crystal & symmetry & case & theory & result \\
\hline
SrMg$_{4}$ (101) surface & I4/m, No. 87 & film thickness 12.8 Å & vdW-DF-cx & D(E) averaged from about 0.2 eV below to about 0.2 eV above E$_{F}$ 0.572 states/eV per atom \\
TaMoS$_{4}$ & P$\bar{6}$m2, No. 187 & As substitutional on S (next to 3 Mo), 1 out of 16 & optB88-vdW & D(E) averaged from about 0.4 eV below to about 0.4 eV above E$_{F}$ 0.528 states/eV per atom \\
Au$_{2}$AgIn$_{2}$ & Pmmn, No. 59 & - & r2SCAN & D(E) averaged from about 0.4 eV below to about 0.4 eV above E$_{F}$ 0.329 states/eV per atom \\
Sr$_{5}$Pb$_{3}$F & Fmmm, No. 69 & - & HSE12s & D(E) averaged from about 0.4 eV below to about 0.4 eV above E$_{F}$ 0.509 states/eV per atom \\
D019 Ti$_{3}$In & P6$_{3}$/mmc, No. 194 & Ga substitutional on In, 1 out of 6 & optPBE-vdW & D(E) averaged from about 0.4 eV below to about 0.4 eV above E$_{F}$ 1.292 states/eV per atom \\
MgCd3Zn2S6 & - & (10-10) film, about 12 Å thick ({11-20} on the underlying hexagonal axes), with Se for the outermost S & HSE06 & calculated band gap 3.20 eV \\
Ti$_{8}$C$_{5}$ & R$\bar{3}$m, No. 166 & Ta substitutional on Ti (3-fold site), 1 out of 16 & r2SCAN & lattice parameter along the a axis 6.128 Å; c 14.86 Å; average nearest-neighbor distance at the 3-coordinate dopant site 2.134 Å; volume change per atom 0.244 % \\
Cu$_{2}$Al$_{3}$ & P$\bar{3}$m1, No. 164 & Sn substitutional on Al (6-fold site), 1 out of 18 & HSE06 & D(E) averaged from about 0.4 eV below to about 0.4 eV above E$_{F}$ 0.224 states/eV per atom \\
MoRh$_{2}$Co & Amm2, No. 38 & - & MACE-MPA-0 (machine-learned potential) & average volume per atom 13.6 Å^3/atom \\
BaNb$_{2}$O$_{6}$ (100) surface & Pbam, No. 55 & film thickness 9.1 Å & r2SCAN+D3(BJ)-ATM & electron affinity (EA) 3.41 eV \\
YSc2Ni3 & P4/mmm & - & PET-OMat-S (machine-learned potential) & elastic tensor component C$_{44}$ 34.38 GPa; isotropic Poisson ratio (VRH) 0.333; longitudinal sound speed in the polycrystalline material 4.999 km/s; speed of sound (shear waves, polycrystal) 2.503 km/s; Debye temperature (elastic) 325.4 K \\
In$_{2}$Ga$_{4}$N$_{5}$As & P3, No. 143 & neutral In vacancy defect (4-fold site), 36-atom cell, chemical potentials of the pure elements & r2SCAN & formation energy E$_{f}$ 6.19 eV \\